Simulation summary

[DD-PBE0 on HSE06 geometries] zinc-blende GaP (F-43m), Mg on Ga's site next to interstitial H, charge -1, spin 1/2, about Cs symmetry, nucleus: Ga with 4 P at 2.32 to 2.37 Å, 7.76 Å from the atom with the most spin (remark: this charge is never the stable one; the isotropic part lacks core polarization): A_iso(⁶⁹Ga) = 136 MHz, Ga-69 dipolar hyperfine constant A_dip (A∥ = A_iso + 2A_dip) = 3.82 MHz
[DD-PBE0 on HSE06 geometries] wurtzite GaN, complex of a Fe-on-Ga substitution and a Si-on-Ga substitution, charge +1, spin 5/2, about C1 symmetry, nucleus: Ga with 4 N at 1.94 to 1.96 Å, 3.18 Å from the atom with the most spin (remark: the isotropic part lacks core polarization): A_iso(⁶⁹Ga) = 6.69 MHz, Ga-69 dipolar hyperfine constant A_dip (A∥ = A_iso + 2A_dip) = 1.13 MHz
[r2SCAN on HSE06 geometries] beta-Ga2O3, complex of a Ge-on-Ga substitution and a Ti-on-Ga substitution, charge +1, spin 1/2, on the Ga site with 4 O at a mean 1.84 Å and the Ga site with 6 O at a mean 2.00 Å, about C1 symmetry, nucleus: Ga with 6 O at 1.93 to 2.07 Å, 3.05 Å from the atom with the most spin (remark: rough, as it's sensitive to the k-mesh; the isotropic part lacks core polarization; in a test radical the isotropic part was over 25% off the all-electron value): A_iso(⁶⁹Ga) = 192 MHz, Ga-69 dipolar hyperfine constant A_dip (A∥ = A_iso + 2A_dip) = 1.29 MHz
[PBEsol on HSE06 geometries] zinc-blende GaAs (F-43m), Sn on As's site, charge 0, spin 1/2, about C1 symmetry, nucleus: Ga with 3 As at 2.43 to 2.45 Å and 1 Sn at 2.65 Å, 2.65 Å from the atom with the most spin (remark: probably depends on the cell's size; sensitive to the k-mesh; the isotropic part lacks core polarization): A_iso(⁶⁹Ga) = 62.0 MHz, Ga-69 dipolar hyperfine constant A_dip (A∥ = A_iso + 2A_dip) = 26.6 MHz